transition-state theory on r2SCAN+rVV10 run on a single Sb adatom at a B step (with a triangular microfacet) of Cu(111) (remark: this method missed its lab check on barriers) finished: interlayer mass-transport rate per path, hopping mechanism, downward, at 25 °C = 1.5 s⁻¹, interlayer mass-transport rate per path, hopping mechanism, downward, at 100 °C = 380 s⁻¹, interlayer mass-transport rate per path, hopping mechanism, downward, at 250 °C = 200000 s⁻¹, interlayer mass-transport rate per path, hopping mechanism, downward, at 400 °C = 6.5e+06 s⁻¹
PBEsol ΔSCF on r2SCAN+rVV10 geometries run on bare (111)-oriented rhodium surface, Cl atom (bonded to Mo, and to Rh of the surface; one of 2 alike) of intact adsorbed MoOCl4, adsorption density 1.01 nm⁻² (remark: its lab check passed, but had no case like this; at best metastable, as a reacted form is lower) finished: BE(Cl 2p3/2) relative to the Fermi edge with single-line experimental calibration = 198.39 eV
DD-PBE0 on HSE06 geometries run on alpha-Al2O3, lanthanum–lanthanum complex (La_Al–La_Al), charge +1, spin 1/2, about C1 symmetry, nucleus: Al with 6 O at 1.80 to 2.01 Å, 1.96 Å from the atom with the most spin finished: ²⁷Al nuclear quadrupole coupling constant (NQCC) = 4.32 MHz, local spin population from Voronoi analysis = -0.009 electrons
LC-ωPBE-D3(BJ)/SMD//B3LYP-D4 run on the aqueous cleavage of the Hf-N bond of Hf(OH)3-NH2 (a cluster model of the oxidised surface of a nitride of Hf) by water, 3 further explicit waters, in pure water, hydrolysis (remark: this method missed its lab check; the change with temperature is unreliable; the metal has fewer neighbors than in many solids, so may react far more easily than its film; the metal may hold too few waters; ωB97M-V's barriers on metals are below measured ones) finished: log10 of the per-bond transition state theory rate in s⁻¹ at 80 °C in pure H2O = 4.9, log10 of the per-bond transition state theory rate in s⁻¹ at 160 °C in pure H2O = 6.4
LC-ωPBE-D3(BJ)/SMD//B3LYP-D4 run on aqueous-phase reaction of HF, aided by H3O⁺, with the silicon nitride model compound Si(NHSiH3)2(NH2)-NH2 to break the Si–N bond, with 3 extra water molecules treated explicitly, 1 mol L⁻¹ preassembled etchant, via an associative pathway (remark: this method missed its lab check; the change with temperature is unreliable; rough, as its top isn't a saddle; ωB97M-V's Si-N barriers are far below those from measured etch rates) finished: log10 of the reaction rate per bond in 1/s from the Eyring equation at 80 °C with the preassociated etchant complex at 1 M = 7.0
DFT (PBEsol) run on hafnium diffusion along the (11-21)[1-100] symmetric tilt grain boundary in hexagonal close-packed ruthenium (remark: the same calculation in r2SCAN missed its lab check) finished: segregation energy relative to the most stable site in bulk Ru (negative = favourable) = -0.52 eV
PBEsol on HSE06 geometries run on ferroelectric orthorhombic HfO2, zirconium–carbon complex (Zr_Hf–C_O), charge +1, spin 1/2, on the O site with 4 Hf at a mean 2.18 Å, about C1 symmetry, nucleus: C with 1 O at 1.43 Å, 3 Hf at 2.22 to 2.52 Å and 1 Zr at 2.25 Å, part of the defect and with the most spin (remark: the electron may be partly the host's own) finished: ¹³C isotropic hyperfine parameter a_iso = 43.9 MHz, anisotropic ¹³C HFC A_aniso (A∥ = A_iso + 2A_aniso) = 56.2 MHz, local spin population from Voronoi analysis = 0.585 electrons
DFT (r2SCAN) run on a-In–Ga–Zn–O with cation ratio In:Ga:Zn = 4:2:3, metal with a share of the trapped electrons at an O vacancy (charge 0) (remark: such values missed their lab check; a learned potential made the glass; some sites may ionize in a larger cell) finished: ⁷¹Ga QCC magnitude (C_Q), avg. of 11 sites where the metal is Ga = 17.6 MHz, smallest absolute ⁷¹Ga NQCC (C_Q) across 11 sites where that atom is Ga = 10.0 MHz, maximum absolute ⁷¹Ga quadrupolar coupling constant C_Q among 11 sites where that atom is Ga = 25.4 MHz, 1σ spread of the ⁷¹Ga NQCC (C_Q, absolute value) across 11 Ga-occupied sites = 6.0 MHz